Calculated properties

r²SCAN, with independent particles gives Pd3WTa4Se (space group P4/nmm) (gap: HSE06) a layer thickness d (OD = 3, λ = 193 nm) of 42 nm, a film RI at 193 nm of 1.61 and an optical constant k of the film at 193 nm of 2.57.